Computed values

Crystal & Space group & System & Method & Remark & Result \\
\hline
tetragonal H$_2$LiN & - & neutral H monovacancy (site 1 of 2), 32-atom cell & r²SCAN+D3(BJ) & - & total spin magnetic moment of the cell 1 μB; maximum local spin moment 0.594 μB \\
Zn3S2Se & Cm & P substituting for Se (site 2 of 2), 1 in 6 & DFT-PBE & doubtful & total spin magnetic moment of the cell 0.241 μB; maximum local spin moment 0.045 μB \\
In2GaAlAs4 & Pmm2 & neutral Al vacancy, 32-atom cell & DFT-PBE & doubtful: the moment doesn't fit the electron count, so bands are partly filled on this k-mesh & total spin magnetic moment of the cell 1.442 μB; maximum local spin moment 0.079 μB \\
lanthanum yttrium oxide (LaYO$_3$) & No. 164 & P on the O site (next to 4 Y), 1 in 18 & r²SCAN+D3(BJ)-ATM & - & total spin magnetic moment of the cell 1 μB; maximum local spin moment 0.389 μB \\
Ta3NbO10 & Amm2 & neutral Ta vacancy (site 1 of 3), 28-atom cell & DFT-PBEsol & - & total spin magnetic moment of the cell 5 μB \\
Al$_2$N$_3$Sc & No. 186 & neutral interstitial Sc, 48-atom cell & DFT-r2SCAN & - & total spin magnetic moment of the cell 1 μB \\
ZnO & F-43m & N substituting for O, 6.25% N & DFT-r2SCAN & - & total spin magnetic moment of the cell 1 μB; maximum local spin moment 0.298 μB \\
MgZnO2 & P-4m2 & Cu substituting for Mg, 1 in 8 & DFT-r2SCAN & - & total spin magnetic moment of the cell 1 μB; maximum local spin moment 0.659 μB \\